Relaxed structures from a DFT study of the aqueous oxidation of the Si-Si bond of SiH3-SiH3 (a cluster model of silicon) by peracetic acid with HF; 3 further explicit waters, its parts already together, one-step oxidation

They can include metastable forms and fragments. Learned potentials proposed many of the starting structures.

The reactants' complex (2 C, 1 F, 17 H, 6 O and 2 Si atoms, singlet), relaxed in B3LYP-D4 in a continuum of water:
28
pbc="F F F"
Si 2.061 0.683 -2.733
Si 2.894 1.188 -0.597
O -0.633 -1.029 -0.454
O -0.9 0.264 -0.991
C -1.065 1.226 -0.054
C -1.207 2.566 -0.706
O -1.073 1.013 1.141
F -2.396 -2.532 2.773
O -0.487 -1.099 2.822
O -2.953 -2.048 0.154
O 1.385 -2.183 1.181
H 1.482 -0.684 -2.768
H 3.174 0.744 -3.719
H 1.022 1.662 -3.142
H 3.54 2.528 -0.605
H 3.908 0.178 -0.193
H 1.812 1.195 0.419
H -0.711 -0.352 2.218
H -0.229 3.07 -0.644
H -1.942 3.16 -0.147
H -1.495 2.479 -1.761
H -2.876 -2.251 1.113
H 0.264 -1.553 2.358
H -1.548 -1.915 2.814
H -1.558 -1.401 -0.244
H -3.674 -1.402 0.087
H 0.935 -1.717 0.449
H 2.27 -1.791 1.227
